Simulation summary

* ZrAgZn (P-62m, no. 189), +1.2% shear, axes [0001] and [1-100]: HSE06 computed energy band gap 0.00 eV
* Au6InSb (I4/mmm): HSE06 computed energy band gap 0.00 eV
* NaLaZr2O6 (R3): HSE06 computed energy band gap 5.57 eV
* RbBrI6 (R-3m, no. 166): HSE06 computed energy band gap 1.81 eV
* Sc2TiNbGe2 (P-4m2, no. 115): revTPSS computed energy band gap 0.00 eV
* AsH4Br (P4/nmm): GLLB-SC computed energy band gap 6.59 eV
* HgZn2Te3 (Cm, no. 8), ordered, space group Imm2: sX-LDA computed energy band gap 1.09 eV
* zirconium molybdate (P-3m1, no. 164): LDA computed energy band gap 3.17 eV
* Hg4Zn4SeSTe6 (P1): HSE06 computed energy band gap 0.67 eV
* GeSi5N8 (I-4, no. 82): HSE06 computed energy band gap 5.17 eV
* TiCu4 (I4/m), +3% biaxial strain in the (001) plane: PBEsol computed energy band gap 0.00 eV
* carbon dioxide (Pa-3, no. 205), uniaxial strain ∥ [110]: +3%, transverse dimensions constant: r2SCAN+D3(BJ) computed energy band gap 7.44 eV
* CoAl6Ge2 (P-6, no. 174), -4.5% [11-20] uniaxial strain: HSE06 computed energy band gap 0.00 eV
* C6H6N4O2 (P-1): HSE06+D3 computed energy band gap 3.95 eV
* Au2InBi3 (P4/mmm, no. 123): r²SCAN computed energy band gap 0.00 eV
* germanium carbide (R3m, no. 160): HSE06 computed energy band gap 2.87 eV
* L12 HfPt3 (Pm-3m, no. 221): HSE06 computed energy band gap 0.00 eV
* ScIn3S6 (R-3, no. 148): revTPSS computed energy band gap 1.41 eV
* silver indium selenide (P4_2/m, no. 84), uniaxial strain ∥ [100]: +1%, transverse dimensions constant: DD-r2SCANH computed energy band gap 4.00 eV; vs measured: unstrained AgInSe2 (chalcopyrite, I-42d): band gap = 1.24 eV (direct)
* MgPbZn4Te6 (P3m1, no. 156): DD-r2SCANH computed energy band gap 1.51 eV
* Li3ReH6 (Fm-3m, no. 225): r²SCAN computed energy band gap 0.00 eV
* Ti2Co5NiAl4 (I4/mmm, no. 139), +0.5% [001] uniaxial strain: HISS computed energy band gap 0.00 eV
* BaCr2O5 (Pmmn, no. 59), +3% [001] uniaxial strain: LDA (remark: doubtful: the gap is so narrow that the bands may be crossed or inverted) computed energy band gap 0.10 eV
* Nb2WMo4 (Fmm2, no. 42), +1.2% [010] uniaxial strain: PBEsol computed energy band gap 0.00 eV